Computed values

compound, space group, system, functional, remark, highest stable charge [e], lowest stable charge [e]
MgZnO2, Pmc21, "Pb on Mg's site, an ordered alloy", r²SCAN with HSE06 band edges, a further charge may be stable, 2, 0.00